Simulation summary

Q: What does r²SCAN give for NaHgF6 (I-4)?
A: The ΔE_f is -1.31 eV atom⁻¹.

Task: estimate the PBE0 result for chalcopyrite TlAgSe2.
Answer: ΔE_f -0.28 eV atom⁻¹

Q: What does r2SCAN+U give for Yb2Be2NiSi2O10 (P21/c)?
A: The ΔE_f is -3.07 eV atom⁻¹.

Task: estimate the GGA-PBE result for NaUN2 (R-3m).
Answer: ΔE_f -1.00 eV atom⁻¹

Task: estimate the r²SCAN result for BaTiSe3 (Pna21).
Answer: ΔE_f -1.76 eV atom⁻¹

Q: What does HSEsol give for Ba2ZnS3 (Cmcm)?
A: The ΔE_f is -1.84 eV atom⁻¹.

Q: What does r²SCAN give for CaCeF6 (P42/m)?
A: The ΔE_f is -4.08 eV atom⁻¹.

Task: estimate the r²SCAN result for ordered Sc0.75Al0.25N (Cmmm).
Answer: ΔE_f -1.90 eV atom⁻¹